Computed values

amorphous InGaZnO4 surface model (OH coverage = 6.9 nm⁻²), band of the twist of SiH2 bonded to N and O (mixed with the C-C stretch of CH3 bonded to C; one mode per cell) at the reacting site before the step O-SiH2(NHtBu)* + H2O → O-SiH2(OH)* + tBuNH2 (earlier: SiH2(NHtBu)2 binds at O-H and loses NHtBu as tBuNH2), in-plane cell area of 1.2 nm² by DFT-PBEsol (remark: not checked against measurements; one small patch, and a learned potential made the glass) => infrared intensity (per cell, field normal to the surface) 0.0 km/mol
bare Si0.5Ge0.5(100) slab with surface dimers buckled in a p(2 × 2) pattern, surface Si atom (bonded to 2 Ge, and to O and Ru of the adsorbate; 0.1 Å below the adsorbate-free surface's top heavy atom) beside reacted RuO4 (split into ORu (on Ge and Si), 2 × O (on Ge and Si) and O (on Si)), adsorbate coverage of 0.82 per nm² by r2SCAN ΔSCF on r2SCAN+rVV10 geometries (remark: its lab check passed, but had no case like this; one random arrangement of the alloy; other products may be lower) => core-level Si 2p3/2 binding energy (from the vacuum level of the adsorbate-free surface, calibrated to one measured line) 105.24 eV, core-level Si 2p3/2 binding-energy shift (relative to the substrate's own line) 1.03 eV, initial-state part of the Si 2p3/2 shift (relative to the substrate's own line) 0.87 eV, final-state (screening) part of the Si 2p3/2 shift (relative to the substrate's own line) 0.16 eV
reaction of gaseous SiH(N(CH3)2)3 with Zn(C2H5)2 to give Si(CH2CH3)(N(CH3)2)3 and ZnH(C2H5) by PBE0-D3(BJ)//ωB97X-D3(BJ) (remark: not checked against measurements) => reaction enthalpy at 298 K -26.7 kJ/mol
gas-phase reaction GaH2Me → GaH + CH4 by transition-state theory on r2SCAN-D4//PBE0-D3(BJ) (remark: not checked against measurements) => log10 of the high-pressure rate constant in s⁻¹ (200 °C) -13.9, log10 of the high-pressure rate constant in s⁻¹ (300 °C) -9.0, log10 of the high-pressure rate constant in s⁻¹ (400 °C) -5.6
Hf(MeCp)2Me(OMe) adsorbed on bare Ru(0001), coverage 0.63 × 10¹⁴ cm⁻², molecular state by vdW-DF2 (remark: partly dissociated, with a bond stretched by over 18%; at best metastable, as a reacted form is lower in r2SCAN+rVV10) => shortest bond from adsorbate Hf to surface Ru 2.81 Å
surface reaction Mo((CH3)3CN)2(N(CH3)2)2* -> Mo((CH3)3CN)2(N(CH3)2)* + N(CH3)2* on CO/Mo(110) at 9.1 CO per nm², in-plane cell area 1.75 nm² by optB88-vdW//rev-vdW-DF2 (remark: the same calculation in rev-vdW-DF2 missed its lab check on clean surfaces' barriers; it binds differently on the clean surface) => energy of the transition state less that on the clean surface, both relative to the gas 2.60 eV
NiSi (space group Pnma, orthorhombic), pair of substitutional arsenic (replacing silicon) and interstitial hydrogen atoms, MnP structure type, 96 lattice sites, pair separation 3.39 Å, no common host nearest neighbours, H with 3 Ni and 2 Si nearest neighbours by RPBE on rescaled r2SCAN geometries (remark: not checked against measurements) => binding energy (positive if they attract) -0.017 eV
BP:Se (F-43m, N_Se = 6.7×10²⁰ cm⁻³, 1.56% of P sites), neutral dopants in a periodic supercell, undoped r2SCAN lattice parameters, without SOC by DFT (r2SCAN) (remark: the same calculation in HSE06 missed its lab check) => Fermi level above the valence band edge 1.579 eV, optical effective mass of the electrons 0.385 m_e, unscreened plasma energy 1.55 eV
(Zn, Mo)-codoped GaN in the rocksalt structure (37.5% and 12.5% of cation sites, respectively), 0 GPa, Ga24Zn18Mo6N48 quasirandom supercell, single configuration by r2SCAN+rVV10 (remark: not checked against measurements) => lattice constant a 4.308 Å
isomerization of the cyclic adsorbate cyclo[CCCHCH(O)CH]* to ring-opened CHCCCHCHO* on Rh(100) by RPBE//rev-vdW-DF2 (remark: not checked against measurements) => reaction energy (each species adsorbed separately) -0.70 eV
Ge(110) surface with each topmost Ge atom bonded to one H atom, etch step (*Ge)(*GeH)Ge(OH)2 + H2O(g) → (*GeH)Ge(OH)3 + *GeH (H2O breaking the Ge-Ge back bond; once the site has reacted with 1 H2O), simulation cell of 1.36 nm² by r2SCAN+rVV10 => zero-point correction to the activation barrier (from the adsorbed state) -0.03 eV, zero-point correction to the transition-state energy (relative to the separated reactants) 0.07 eV, zero-point correction to the adsorption energy before reaction 0.1 eV, zero-point correction to the reaction energy (from the separated reactants to the product) -0.03 eV
amorphous indium gallium oxide with an atomic In:Ga ratio of 1:5, O atom (bonded to 2 In and 2 Ga at 1.90 to 2.32 Å), pristine, quenched model 4 by r2SCAN with semicore states (remark: such values missed their lab check; a learned potential made the glass) => quadrupole coupling C_Q of ¹⁷O 2.23 MHz
Ir(111) surface with a (2×2) overlayer of O in fcc hollows at 0.25 ML coverage, band of the antisymmetric Ru-C stretch of CH bonded to two C and Ru (mixed with the skeletal bend at Ru bonded to 10 C; skeletal bend at C bonded to three C and Ru; the higher in wavenumber of 2 such; one mode per cell) at the reacting site after the step Ru(EtCp)2 → C14H17Ru* + H* (Ru(EtCp)2 dissociates at a C-H bond of an ethyl's CH3), in-plane cell area of 1.0 nm² by rev-vdW-DF2 (remark: such values missed their lab check in r2SCAN+rVV10; the product may have lower forms) => harmonic wavenumber 436 cm-1
a-In–Ga–Zn–O with cation ratio In:Ga:Zn = 1:1:4, Zn atom (bonded to 4 O; 2.49 Å from the defect) at an O vacancy holding two H (charge +2; as one H on metal and a hydroxyl; the missing O was bonded to 2 In and 2 Zn; nearest metals In at 1.9 Å, Zn at 2.1 Å, Zn at 2.2 Å, Ga at 3.1 Å and In at 3.2 Å) by DFT (r2SCAN) (remark: not checked against measurements; a learned potential made the glass; without the cell's charged background, about 0.2 eV higher per unit of positive charge; with the core hole its sign may differ) => initial-state Zn 1s binding-energy shift (relative to its element's mean in the defect-free film) 0.39 eV, initial-state Zn 1s binding-energy shift (relative to the same atom without the defect) 0.52 eV
cubic BN, B self-interstitial, charge -1, Cs but nearly C2v symmetry, local vibrational mode: the highest of 3, mainly a stretch of N-B by DFT (r2SCAN) => share of the mode's kinetic energy (on the defect's B) 0.51, share of the mode's kinetic energy (on an N 1.32 Å from the defect's B) 0.45, angle of the motion from a ⟨100⟩ direction (for the defect's B) 3 degrees
hafnon (HfSiO4), Ba incorporated on the Si sublattice by r2SCAN with HSE06 band edges (remark: the host's gap may be too narrow; the carriers probably lie mostly on the host's atoms) => transition level above valence band (+1/0) 1.58 eV, transition level below conduction band (+1/0) 5.67 eV
hydroxylated monoclinic ZrO2 (-111) surface with terminal OH, bridging OH and H2O at 2.3, 2.3 and 2.3 nm⁻², etch step *Zr + *OH + HI(g) → *Zr-I + H2O(g) (HI turning OH into H2O), simulation cell of 1.33 nm² by RPBE//r2SCAN+rVV10 (remark: not checked against measurements; no saddle was found) => overall barrier (largest rise from any state to a later one, desorption included) 0.40 eV
hydroxylated In2O3 (bixbyite) (111), 3.4 bridging OH/nm^2, reaction O-InMe2* → O-In(CH2)* + CH4 (hydrogen transfer between ligands; following O-H* + InMe3 → O-InMe2* + CH4; the grafted In is bonded to one O and one OH of the surface), A = 1.78 nm² per surface cell by HSE06-D3(BJ)//r2SCAN+rVV10 (remark: not checked against measurements; charge probably enters the slab's conduction band, so it's sensitive to the k-mesh and method; its electronic state is in doubt) => reaction energy (to the separated products) 2.05 eV, reaction energy (to the adsorbed products, before desorption) 1.86 eV, desorption energy of the gaseous product 0.20 eV
a-In–Ga–Zn–O with cation ratio In:Ga:Zn = 4:1:1, O atom (bonded to 2 In and 1 Ga; 3.98 Å from the defect) at an O vacancy with one H 3.5 Å away (charge -1; as H on metal; the missing O was bonded to 2 In and 1 Ga; the metals nearest to the vacant site are In at 1.7 Å, In at 1.8 Å, In at 2.1 Å, In at 3.0 Å and In at 3.6 Å) by LAK on r2SCAN geometries (remark: such values missed their lab check; a learned potential made the glass; it may ionize in a larger cell; metals trap two of the electrons, and in HSE06 such forms are almost never as stable as charge +1) => quadrupole coupling C_Q of ¹⁷O 4.55 MHz
β-Ga2O3, Br incorporated on the O sublattice, charge state +1, at the O site coordinated by 3 Ga at 1.84–1.94 Å by DFT (r2SCAN) (remark: such values missed their lab check, which had only other elements) => initial-state Ga 2p binding-energy shift from the perfect crystal (one atom 2.4 Å from the defect's centre, the lower in value of 2 sorts there) 0.77 eV, initial-state Ga 2p binding-energy shift from the perfect crystal (one atom 2.4 Å from the defect's centre, the higher in value of 2 sorts there) 1.17 eV, initial-state Ga 2p binding-energy shift from the perfect crystal (one atom 2.5 Å from the defect's centre) 0.77 eV, initial-state Ga 2p binding-energy shift from the perfect crystal (mean over 2 atoms 3.1 Å from the defect's centre) 0.36 eV
MgZnO2 (space group Pmc2_1, orthorhombic), Ir incorporated on the Zn sublattice, atomically ordered alloy by r2SCAN with HSE06 band edges (remark: a further charge may be stable) => highest stable charge 3 e, lowest stable charge -1 e
a-In–Ga–Zn–O with cation ratio In:Ga:Zn = 1:4:1, O atom (bonded to 1 In, 2 Ga and 1 Zn; to 1 In and 2 Ga without the defect; 3.83 Å from the defect) at an O vacancy holding one H (charge -1; as H on metal; the missing O was bonded to 1 In and 2 Ga; nearest metals In at 1.7 Å, Ga at 1.9 Å, Ga at 1.9 Å, Ga at 3.2 Å and Ga at 3.6 Å) by DFT (r2SCAN) (remark: such values missed their lab check; a learned potential made the glass; metals trap two of the electrons, and in HSE06 such forms are almost never as stable as charge +1) => quadrupole coupling C_Q of ¹⁷O 4.26 MHz, field-gradient asymmetry η 0.67
ligand redistribution MoO2I2(g) + Al(C2H5)3(g) → MoO2(C2H5)I(g) + Al(C2H5)2I(g) by PBE0-D3(BJ)//ωB97X-D3(BJ) (remark: not checked against measurements) => activation enthalpy at 298 K (from separated reactants, singlet path) -47.0 kJ/mol
α-cristobalite SiO2(101) with 4.9 Si-H per nm², O atom (in C5H9O2; bonded to H and C; donating an H bond to O) of reacted acetylacetone (enol) (turned into C5H9O2 (with H from the slab, on Si)), coverage 0.61 per nm² by r2SCAN ΔSCF on r2SCAN+rVV10 geometries (remark: its lab check passed, but had no case like this; other products may be lower) => core-level O 1s binding energy (from the vacuum level of the adsorbate-free surface, calibrated to one measured line) 538.07 eV, core-level O 1s binding-energy shift (relative to the substrate's own line) 0.34 eV, initial-state part of the O 1s shift (relative to the substrate's own line) 0.10 eV, final-state (screening) part of the O 1s shift (relative to the substrate's own line) 0.24 eV
atomic H adsorbed on Si-terminated NiSi2(111) precovered with 9.5 Cl per nm², 1.15 nm² cell by rev-vdW-DF2 (remark: the surface itself rearranges) => shortest bond from adsorbate H to surface Si 1.60 Å, shortest bond from adsorbate H to surface Ni 1.67 Å
aqueous [Ga(C4H13N3)(H2O)3]³⁺, octahedral, singlet, ligand bound by 3 amine N; ligand, in any protonation state: diethylenetriamine by ωB97M-V/SMD//B3LYP-D4 with 12 explicit outer waters => total intrinsic atomic orbital charge on the outer waters 0.63 e
the transition state of the gas-phase protolysis MoO(CH3O)Cl3 + CH3OH → MoO(CH3O)2Cl2 + HCl, singlet path by ωB97X-D3(BJ) => Mo-Cl distance (breaking bond) 2.87 Å, Mo-Cl Mayer bond order (breaking bond) 0.42, H-O distance (breaking bond) 1.28 Å, H-O Mayer bond order (breaking bond) 0.32, Mo-O distance (forming bond) 1.99 Å, Mo-O Mayer bond order (forming bond) 0.69
sinoite (Si2N2O), O–Al complex (O_N–Al_Si), charge +1, spin 1/2, about C1 symmetry, nucleus: N with 2 Si at 1.76 to 1.78 Å and 1 Al at 1.90 Å, with the most spin by hybrid DFT (HSE06) => principal ¹⁴N hyperfine value (smallest in size) -11.3 MHz, principal ¹⁴N hyperfine value (middle in size) -11.5 MHz, principal ¹⁴N hyperfine value (largest in size) 96.5 MHz, core-polarization part of the isotropic ¹⁴N hyperfine coupling -35.6 MHz
the gas-phase protolysis RhF6 + HN(CH3)2 → Rh(N(CH3)2)F5 + HF by ωB97X-D3(BJ) => H-F distance (new bond in the second product) 0.93 Å, H-F Mayer bond order (new bond in the second product) 0.97
TaN (space group P-6m2, hexagonal), Mn incorporated on the N sublattice, element-rich limits at μi = μi(pure element) or where a vacancy formation energy reaches zero, other compounds neglected by optB86b-vdW on r2SCAN geometries (remark: not checked against measurements) => solution energy (Ta-rich, Mn from bulk Mn) 5.19 eV, solution energy (N-rich, Mn from bulk Mn) 7.86 eV
tetragonal SrTiO3, Ir incorporated on the Ti sublattice, net magnetization 1 μB (q = 0), 0 μB (q = -1) by DFT (r2SCAN) (remark: depends on the cell's size; may include a distortion of the host itself; this method missed its lab check) => transition level above valence band (0/-1) 1.26 eV, transition level below conduction band (0/-1) 1.04 eV
interstitial H in amorphous In-W oxide (In:W = 5:1), 17 sampled sites that can trap electrons, Fermi level at the conduction band minimum by HSE06 (relaxed in HSE06) (remark: a learned potential made the glass; not checked against measurements; single trapped electrons weren't searched, and may be lower in hybrids) => share of sites whose stable charge is +1 94 %, share of sites whose stable charge is -1 6 %